Within DFT (PBEsol), tetragonal Sr₂CuCrO₄ (space group P4/mmm, #123) (remark: not the ground state) is found to have an a of 3.927 Å, a cell length c of 6.859 Å, a mass per unit volume of 5.569 g cm⁻³ and an average nearest-neighbour interatomic distance of 2.113 Å.
ScGaAlN3 (space group I4mm) (-2% biaxial strain in the (001) plane) was studied in CHGNet 0.3.0+D3(BJ) (machine-learned potential), where its mean atomic volume equals 9.6 Å^3/atom.
α-CaAlF5 (space group C2/c) (+4.5% shear strain between [001] and [010]) was studied in DFT (PBE), where its average electron effective mass equals 0.57 m_e.
RuMn (space group Pm-3m) was studied in PET-OMat-S (machine-learned potential), where its G_VRH equals 104.3 GPa, its polycrystalline Young's modulus (Hill) equals 271.1 GPa, its C11 equals 311.8 GPa, its C12 equals 182.0 GPa, its C44 equals 143.4 GPa and its isotropic Poisson ratio (VRH) equals 0.299.